DFT results

According to r²SCAN, Mg on Si's site next to P on Si's site in alpha-quartz SiO2 (P3221) (net spin 1 μB at charge +2 and 0 μB at charge +1) (remark: it has rearranged away from the named sites; the spin is unsure; one charge would lose its carrier to a band; from an extrapolated curve; such barriers missed their lab check, and real ones can be far lower) has a classical thermal barrier for hole capture from the 1D configuration-coordinate model, starting charge state +1 of 0.39 eV and a hole capture barrier from Marcus theory (initial charge state +1) of 0.40 eV.

According to HSE06, Al on the N site in wurtzite AlN (P6_3mc) (spin-polarized, total moment 1 μB at charge state +3 and 0 μB at charge state +2, not the lowest-energy structure but a metastable one at charge state +2) (remark: one charge is never the lowest (negative U); such barriers missed their lab check, and real ones can be far lower) has a classical barrier to electron trapping by the defect in charge state +3, from configuration-coordinate curves of 2.03 eV, an electron capture barrier from Marcus theory (initial charge state +3) of 1.53 eV, a classical thermal barrier for hole capture from the 1D configuration-coordinate model, starting charge state +2 of 0.96 eV and a hole capture barrier from Marcus theory (initial charge state +2) of 0.82 eV.